Calculated properties

A Si atom occupying an Al lattice site (Si_Al) in Ag5Al (Pmmn, no. 59) (1 out of 4) was studied in hybrid DFT (HSE06), where its density of states within about 0.4 eV of the Fermi level equals 0.245 states/eV per atom.
Fr2NiH3F (Fmm2, no. 42) was studied in DFT (r2SCAN) (remark: doubtful), where its hole mass (harmonic mean over directions) equals 6.819 m_e.
Within hybrid DFT (HSE06), a (010)-oriented Ca2Cu2Ga surface (C2/c, no. 15) (film thickness 11.1 Å) is found to have a work function of 3.1 eV.
Within r2SCAN+rVV10, a neutral B interstitial in Ti3FePd12 (P-6m2) (48-atom cell, from the pure elements) is found to have a formation energy of 0.5 eV.